Crystal  Symmetry  Method  Formation energy [eV per atom]
BaCu2Ge2O7  No. 62  r2SCAN  -1.8